compound  symmetry  case  method  result
rhombohedral InAgSe₂  No. 166  W incorporated on the In sublattice, 1 of 7 replaced  DFT-HSE06  theoretical gap between the highest occupied and lowest unoccupied levels 0.000 eV
monoclinic CdVI₄  No. 12  two-dimensional structure, thickness of 2 layers  HSE12s  largest single-site spin moment (m_max) 2.705 μ_B